Computed values

* Zr2TiSnS8 in P2/m, #10, N on the S site (site 2 of 4), site fraction 1/16: LDA theoretical E_LUMO − E_HOMO 0.000 eV
* LaN2 in I4/mmm, #139, neutral N vacancy defect, 24-atom supercell: LDA density of states within about 0.4 eV of the Fermi energy 0.540 states/eV per atom
* YBiO2I2 in P4mm, neutral I-on-Bi antisite, 24-atom cell: DD-r2SCANH theoretical largest gap near E_F 1.977 eV, theoretical E_LUMO − E_HOMO 1.862 eV
* HfGaAl in P4/nmm, #129, Si on the Ga site, site fraction 1/8: SCAN density of states within about 0.4 eV of the Fermi energy 0.389 states/eV per atom
* Zr3Nb2N5 in C2/m, #12, (1 0 0) surface plane, 18.4 Å thick film: r2SCAN+D3(BJ)-ATM+SOC (remark: doubtful: it includes the strain energy of another functional's geometry) surface energy 2.76 J m-2
* B2PAs in I-42d, #122, (1 1 0) surface plane, 9.8 Å thick film: GGA-PBEsol IP 5.39 eV
* Hf2TiN2O3 in Amm2, neutral Hf vacancy (site 2 of 3), 48-atom cell: r²SCAN (remark: doubtful: the moment doesn't fit the electron count, so bands are partly filled on this k-mesh) total spin magnetic moment of the cell 2.354 μ_B, maximum local spin moment 0.390 μ_B
* In3Sn in Pm-3m, #221, (1 1 1) surface plane, 8.1 Å thick film: LDA theoretical energy band gap 0.00 eV [experiment: bulk In3Sn (I4/mmm): band gap = 0 eV (a metal, no gap)]
* CaSc2Cu9 in C2/m, #12, neutral Sc vacancy defect, 36-atom supercell: GGA-PBEsol (remark: doubtful: the k-mesh, or the interpolation on it, may be too coarse) density of states within about 0.4 eV of the Fermi energy 0.581 states/eV per atom
* CrIr3 in Pm-3m, #221, (1 1 1) surface plane, 4.4 Å thick film: GGA-PBEsol density of states within about 0.2 eV of the Fermi energy 1.250 states/eV per atom, maximum local spin moment 0.000 μ_B
* AlB2-type ScZn2: PET-OMAD-S (machine-learned potential) (remark: without LO-TO splitting) maximum zone-center phonon frequency (no LO-TO splitting) 226 cm-1
* Ga2PSb in I-42d, As substituting for P, 1 in 10: SCAN+rVV10 (remark: doubtful: it includes the strain energy of another functional's geometry) substitution energy E_sub 0.11 eV
* TaReSi in P-62m, #189, (10-10) surface plane, 17.8 Å thick film: HSE06 (remark: doubtful: it includes the strain energy of another functional's geometry) surface energy 2.65 J m-2
* TaWN2 in Cmc2_1, #36, (0 1 0) surface plane, 8.7 Å thick film: GGA-PBEsol WF 4.49 eV
* Y6RhZn in C2/m, #12, neutral Rh vacancy defect, 32-atom host supercell, chemical potentials taken from the elemental phases: GGA-PBEsol ΔE_f 2.11 eV
* Pd9AgSn2 in P4/mmm, #123, Cu on the Pd site (site 2 of 4), site fraction 1/18: HSE06 density of states within about 0.4 eV of the Fermi energy 0.426 states/eV per atom
* KLiCd3O4 in Cm, #8, S on the O site (site 1 of 4), site fraction 1/12: HSE06 theoretical largest gap near E_F 1.999 eV, theoretical E_LUMO − E_HOMO 1.999 eV
* BaLaAu4 in I-4m2, #119, (1 0 0) surface plane, 4.2 Å thick film: GGA-PBEsol WF 3.32 eV
* Cd4STe3 in Pmm2, #25, Sb on the Cd site (next to 4 Te), site fraction 1/16: rMS-RPBEl (remark: doubtful: it includes the strain energy of another functional's geometry) substitution energy E_sub 2.36 eV
* Ag5Al4 in I4/mmm: PET-OMat-S (machine-learned potential) bulk modulus B 89 GPa
* Ta4V4GaGe3 in P2/m, #10: BEEF-vdW density of states within about 0.4 eV of the Fermi energy 0.737 states/eV per atom
* Y4Rh3Pd in P4/mmm, #123, Ir on the Rh site (site 3 of 3), site fraction 1/12: BEEF-vdW substitution energy E_sub -0.08 eV
* tricopper silicide in Pm-3m, #221, (3 1 1) surface plane, 9.7 Å thick film: WC theoretical energy band gap 0.00 eV
* ScFe5Ga7 in Cm, #8, neutral Sc antisite on the Ga site (next to 5 Fe, 5 Ga and 2 Sc), 26-atom supercell: r²SCAN density of states within about 0.4 eV of the Fermi energy 0.453 states/eV per atom, degree of spin polarisation around E_F -14.10 %, total spin magnetic moment of the cell 21.02 μ_B, maximum local spin moment 2.677 μ_B